Simulation summary

| crystal | system | functional | remark | result |
|---|---|---|---|---|
| antipolar orthorhombic (Pbca) Hf0.5Zr0.5O2 doped with 6.25 cat.% Al, charge-compensated by oxygen vacancies on 1.56% of the O sites | ε_xx = ε_yy = +1% referred to the polar phase's (111) plane, this phase's own lowest-energy orientation, one SQS realization, Hf15Zr15Al2O63 | DFT (LDA) | not checked against measurements | shortest pseudocubic lattice parameter 4.970 Å; intermediate-length cell edge in the pseudocubic setting 5.025 Å; longest edge of the pseudocubic cell 5.188 Å |
| amorphous Ti42C17N41 with one Ti atom replaced by Cu | site-averaged | DFT-r2SCAN | not checked against measurements; a learned potential made the glass | substitution energy relative to bulk Cu and bulk Ti 3.80 eV |
| clean Ge(001)-(2×1) with a top layer of Si | reaction SiH4(g) → SiH3* + H* (dissociative adsorption) at the two atoms of one dimer (bare Si and bare Si), slab model with a 2.56 nm² lateral cell | HSE06-D3(BJ)//r2SCAN+rVV10 | not checked against measurements | adsorption energy prior to reaction, negative for binding -0.45 eV; E(product) − E(separated reactants) -2.26 eV |
| the gas-phase dissociative electron attachment e⁻ + CF3C≡CF → CF3 + C2F⁻ | parent molecule: tetrafluoropropyne | PBE0-D3(BJ)//ωB97X-D3(BJ) | not checked against measurements | 0 K thermochemical threshold energy 2.23 eV |